First-principles data

formula & symmetry & case & theory & remark & result \\
\hline
Zr$_2$Si & I4/mcm & Si excess of 0.2 at.% & PBEsol + dilute-defect thermodynamics & the same calculation in r2SCAN missed its lab check on diffusion in compounds; a lower path may exist & effective activation energy for Si-vacancy-mediated diffusion in the basal plane at 300 °C (formation + migration) 9.76 eV; Arrhenius activation energy of D$_{⊥c}$ for the Si antisite-vacancy pair at 300 °C, including defect formation and migration 4.55 eV; Arrhenius activation energy of D$_{⊥c}$ for the Zr antisite-vacancy pair at 300 °C, including defect formation and migration 14.20 eV; Q$_{eff}$ for basal-plane diffusion via divacancies at 300 °C, E$_f$ + E$_m$ 7.96 eV; in-plane (basal) effective diffusion activation energy for interstitial Si at 300 °C, sum of formation and migration energies 3.66 eV; in-plane (basal) effective diffusion activation energy for interstitial Zr at 300 °C, sum of formation and migration energies 6.97 eV \\
Ti$_5$Si$_3$ & P6$_3$/mcm & Ti excess of 0.2 at.% & r2SCAN + dilute-defect thermodynamics & this method missed its lab check on diffusion in compounds & effective diffusion activation energy, Si vacancy mechanism, c direction, 300 °C, including vacancy formation and migration 3.46 eV; effective diffusion activation energy, Ti vacancy mechanism, c direction, 300 °C, including vacancy formation and migration 4.97 eV \\
TiSi$_2$ & Fddd & Si-rich by 0.2 at.%, a < b < c & PBEsol + dilute-defect thermodynamics & the same calculation in r2SCAN missed its lab check on diffusion in compounds & effective diffusion activation energy, Si vacancy mechanism, c direction, 300 °C, including vacancy formation and migration 4.41 eV; effective diffusion activation energy, Ti vacancy mechanism, c direction, 300 °C, including vacancy formation and migration 4.48 eV; apparent activation energy for diffusion parallel to c by the Si interstitial mechanism at 300 °C, formation and migration energies combined 1.89 eV; apparent activation energy for diffusion parallel to c by the Ti interstitial mechanism at 300 °C, formation and migration energies combined 6.91 eV \\
PdSi & Pnma & Pd excess of 0.2 at.% & PBEsol + dilute-defect thermodynamics & the same calculation in r2SCAN missed its lab check on diffusion in compounds & apparent activation energy for a-axis diffusion by the Si vacancy mechanism at 300 °C, vacancy formation plus migration 1.40 eV; Q$_{eff}$ (E$_f$ + E$_m$) for diffusion via Pd interstitials, ∥ a, 300 °C 2.82 eV \\